Computed values

Q: What does r²SCAN give for a Zn atom (bonded to 4 O; 3.61 Å from the defect) at interstitial H (charge +1; as a hydroxyl; nearest metals Zn at 2.4 Å, Zn at 2.5 Å, Zn at 2.5 Å, Ga at 3.0 Å and Zn at 3.0 Å) in amorphous Ga-Zn oxide (Ga:Zn = 1:1) (remark: not checked against measurements; a learned potential made the glass; without the cell's charged background, about 0.2 eV higher per unit of positive charge; with the core hole its sign may differ)?
A: The initial-state Zn 1s binding energy relative to the average for zinc in the defect-free film is 0.15 eV and the initial-state Zn 1s core-level shift (CLS) from the same atom's binding energy in the pristine structure is 0.02 eV.

Q: What does r²SCAN give for a Zn atom (bonded to 4 O; 3.15 Å from the defect) at interstitial H (charge -1; as H on metal; nearest metals Zn at 1.6 Å, Zn at 2.4 Å, Zn at 2.4 Å, Zn at 2.7 Å and Zn at 3.2 Å) in amorphous InZnO_x (In/Zn = 1/3) (remark: not checked against measurements; a learned potential made the glass; usually not the lowest form at this charge; includes a lasting rearrangement of the glass; without the cell's charged background, about 0.2 eV higher per unit of positive charge; with the core hole its sign may differ)?
A: The initial-state Zn 1s binding energy relative to the average for zinc in the defect-free film is -0.19 eV and the initial-state Zn 1s core-level shift (CLS) from the same atom's binding energy in the pristine structure is 0.11 eV.

Task: estimate the r²SCAN result for a Zn atom (bonded to 4 O; 3.30 Å from the defect) at interstitial H (charge -1; as a hydroxyl; nearest metals Zn at 2.3 Å, Zn at 2.4 Å, Zn at 2.4 Å, Zn at 2.7 Å and Ga at 2.9 Å) in amorphous GaZnO_x (Ga/Zn = 1/2) (remark: not checked against measurements; a learned potential made the glass; it may ionize in a larger cell; metals trap two of the electrons, and in HSE06 such forms are almost never as stable as charge +1; includes a lasting rearrangement of the glass; without the cell's charged background, about 0.2 eV higher per unit of positive charge; with the core hole its sign may differ).
Answer: initial-state Zn 1s binding energy relative to the average for zinc in the defect-free film -0.36 eV and initial-state Zn 1s core-level shift (CLS) from the same atom's binding energy in the pristine structure -0.01 eV

Task: estimate the r²SCAN result for a Zn atom (bonded to 4 O; 3.16 Å from the defect) at two interstitial H from a split H2 (charge 0; as one H on metal and a hydroxyl; the metals nearest to either H are Zn at 1.6 Å, Zn at 2.4 Å, Zn at 2.4 Å, Zn at 2.5 Å and In at 2.6 Å) in amorphous InZnO_x (In/Zn = 1/2) (remark: not checked against measurements; a learned potential made the glass; with the core hole its sign may differ).
Answer: initial-state Zn 1s binding energy relative to the average for zinc in the defect-free film -0.32 eV and initial-state Zn 1s core-level shift (CLS) from the same atom's binding energy in the pristine structure 0.00 eV

Task: estimate the r²SCAN result for a Zn atom (bonded to 4 O; 3.73 Å from the defect) (the lower in shift of 2 such) at interstitial H (charge -1; as H on metal; nearest metals Ga at 1.6 Å, In at 1.9 Å, Zn at 2.7 Å, Zn at 3.0 Å and Ga at 3.2 Å) in a-In–Ga–Zn–O with cation ratio In:Ga:Zn = 2:1:3 (remark: not checked against measurements; a learned potential made the glass; usually not the lowest form at this charge; without the cell's charged background, about 0.2 eV higher per unit of positive charge; with the core hole its sign may differ).
Answer: initial-state Zn 1s binding energy relative to the average for zinc in the defect-free film -0.37 eV and initial-state Zn 1s core-level shift (CLS) from the same atom's binding energy in the pristine structure 0.06 eV

Q: What does r²SCAN give for a Zn atom (bonded to 4 O; to 3 O without the defect; 2.50 Å from the defect) at interstitial H (charge -1; as a hydroxyl; nearest metals Zn at 2.5 Å, Zn at 2.5 Å, Zn at 2.6 Å, Zn at 2.6 Å and Zn at 2.9 Å) in amorphous GaZnO_x (Ga/Zn = 1/5) (remark: not checked against measurements; a learned potential made the glass; it may ionize in a larger cell; metals trap two of the electrons, and in HSE06 such forms are almost never as stable as charge +1; includes a lasting rearrangement of the glass; without the cell's charged background, about 0.2 eV higher per unit of positive charge; with the core hole its sign may differ)?
A: The initial-state Zn 1s binding energy relative to the average for zinc in the defect-free film is -0.29 eV and the initial-state Zn 1s core-level shift (CLS) from the same atom's binding energy in the pristine structure is -0.94 eV.

Q: What does r²SCAN give for a Zn atom (bonded to 4 O; 3.61 Å from the defect) at an O vacancy holding two H (charge +2; as one H on metal and a hydroxyl; the missing O was bonded to 2 In and 2 Zn; nearest metals Zn at 1.9 Å, Zn at 1.9 Å, In at 2.6 Å, In at 2.9 Å and Zn at 3.3 Å) in amorphous InZnO_x (In/Zn = 1/5) (remark: not checked against measurements; a learned potential made the glass; without the cell's charged background, about 0.2 eV higher per unit of positive charge; with the core hole its sign may differ)?
A: The initial-state Zn 1s binding energy relative to the average for zinc in the defect-free film is 0.23 eV and the initial-state Zn 1s core-level shift (CLS) from the same atom's binding energy in the pristine structure is 0.04 eV.

Task: estimate the r²SCAN result for a Zn atom (bonded to 4 O; 3.75 Å from the defect) at an O vacancy holding two H (charge 0; as two H on metals; the missing O was bonded to 4 In; nearest metals In at 2.1 Å, In at 2.3 Å, In at 2.4 Å, In at 2.8 Å and Zn at 3.7 Å) in amorphous InZnO_x (In/Zn = 2/1) (remark: not checked against measurements; a learned potential made the glass; with the core hole its sign may differ).
Answer: initial-state Zn 1s binding energy relative to the average for zinc in the defect-free film -0.35 eV and initial-state Zn 1s core-level shift (CLS) from the same atom's binding energy in the pristine structure -0.16 eV

Task: estimate the r²SCAN result for a Zn atom (bonded to 4 O; 3.89 Å from the defect) at an O vacancy holding one H (charge +1; as H on metal; the missing O was bonded to 2 Ga and 1 Zn; nearest metals Ga at 1.6 Å, Zn at 2.4 Å, Ga at 2.4 Å, Ga at 3.1 Å and Ga at 3.1 Å) in amorphous GaZnO_x (Ga/Zn = 2/1) (remark: not checked against measurements; a learned potential made the glass; without the cell's charged background, about 0.2 eV higher per unit of positive charge; with the core hole its sign may differ).
Answer: initial-state Zn 1s binding energy relative to the average for zinc in the defect-free film -0.38 eV and initial-state Zn 1s core-level shift (CLS) from the same atom's binding energy in the pristine structure 0.21 eV